Simulation summary

perovskite-structured SrTiO3 (Cc-symmetry film with +1% equibiaxial strain in the (110) plane) was studied in DD-PBE0 on r2SCAN+rVV10 geometries (remark: not checked against measurements; its symmetry isn't settled), where its calculated band gap equals 3.42 eV.

Within HSE06+rVV10 on r2SCAN+rVV10 geometries, one Zr atom adsorbed on free-standing monolayer h-BN perforated by a six-atom (one-ring) hole (remark: the same calculation in r2SCAN+rVV10 missed its lab check) is found to have an E_bind at the most favourable binding site, free-atom reference, positive when bound of 8.23 eV and an energy at the most stable site relative to an adatom on the pristine sheet of -7.12 eV.

the elementary step SiCl2* + * → SiCl* + Cl* on Ni(111) was studied in RPBE//rev-vdW-DF2 (remark: not checked against measurements), where its ΔE_rxn (species adsorbed separately) equals -0.43 eV.

Within transition-state theory on r2SCAN+rVV10, the reaction P-O + HCl → P-Cl + H-O of one molecule with one P-O bond in phosphosilicate glass with one P to eight Si (modelled as Si32P4O74) (at one 1.6 Å bond picked for a low transition state, with the attacked P bonded to 4 O, and the leaving O to 2 P at an angle of 133° to the bond) (remark: not checked against measurements; the glass is a bond-switching model; other bonds change too; the highest of 2 saddles; rough, as the saddle's unstable mode wasn't resolved; a higher saddle may lie on the way; no tunnelling or back reaction) is found to have a log₁₀(k_0/s⁻¹) at 900 °C, with the zero-point term absorbed into the prefactor k_0 of 11.9.

Within LAK on r2SCAN geometries, an O atom (bonded to 2 Ga and 1 Zn; 3.28 Å from the defect) at interstitial H (charge -1; as a hydroxyl; nearest metals Ga at 2.4 Å, In at 2.4 Å, Ga at 2.6 Å, Ga at 2.7 Å and Ga at 3.3 Å) in amorphous 1:4:1 indium-gallium-zinc oxide (remark: such values missed their lab check; a learned potential made the glass; metals trap two of the electrons, and in HSE06 such forms are almost never as stable as charge +1; includes a lasting rearrangement of the glass; the sign means little, as η is near 1) is found to have a C_Q(¹⁷O) of 3.22 MHz.

PO/γ-TiAl(110) (Al-terminated) was studied in rev-vdW-DF2, where its shortest O-Al distance (adsorbate O, surface Al) equals 1.86 angstrom, its shortest O-Ti distance (adsorbate O, surface Ti) equals 2.07 angstrom, its shortest P-Al distance (adsorbate P, surface Al) equals 2.36 angstrom, its shortest P-Ti distance (adsorbate P, surface Ti) equals 2.51 angstrom and its intramolecular O–P bond length of the adsorbed species equals 1.80 angstrom.

Within r2SCAN+rVV10, a surface Ga atom (bonded to 3 O, and to O of the adsorbate; 1.3 Å below the adsorbate-free surface's top heavy atom) beside intact adsorbed CO2 on a-InGaZnO4 (6.9 OH/nm²) (adsorption density 0.86 nm⁻²) (remark: one small patch, and a learned potential made the glass; the surface is metastable, as it has a lower form; at best metastable, as a reacted form is lower; a bond of the surface opens) is found to have a smallest bonded Ga–O distance of 1.80 angstrom, a max. Ga-O bond distance of 1.90 angstrom and a r(Ga_surf–O_ads) of 1.88 angstrom.

Within r2SCAN-D4/SMD//B3LYP-D4, Si-Si scission by HF2⁻(aq) (Si model cluster: Si(SiH3)(OH)F-SiH3) (microsolvated by 3 extra waters, 1 mol/L etchant, associative route) (remark: this method missed its lab check) is found to have a Gibbs free energy barrier at 25 °C (largest rise from the reactants or any preceding minimum) of 48.0 kJ/mol and a lg(k/s⁻¹) per bond from Eyring theory at 25 °C and c(etchant) = 1 mol/L of 4.4.